First-principles data

formula & case & method & remark & r(C···H) of the scissile bond in the transition structure [Å] & imaginary frequency of the transition state (magnitude, rigid slab) [cm^-1] & Bader charge on the adsorbate in the transition state (net) [e] & ΔE$_{ZPE}$‡ for the forward reaction [eV] \\
\hline
reaction Ru(CH2CHCHCH2)(PhEt)* → Ru(cyclo[C(CHCH3)CHCHCHCHCH])(CH2CHCHCH2)* + H* on Ru(10-11) & PhEt: ethylbenzene & rev-vdW-DF2 & the barrier may be far too high, as the path may not begin at the reactant's lowest pose & 1.56 & 801 & -0.75 & -0.15 \\